DFT results

P4/nmm BaHBr(101) on R-3m RbLuO2(0001) by r2SCAN+rVV10 with HSE06 band edges → band offset VBM(BaHBr) − VBM(RbLuO2) -3.32 eV, band offset CBM(BaHBr) − CBM(RbLuO2) -4.41 eV